Computed values

MnGe2SSe2 in Imm2 by r²SCAN → net spin moment 0.83 Bohr magnetons per atom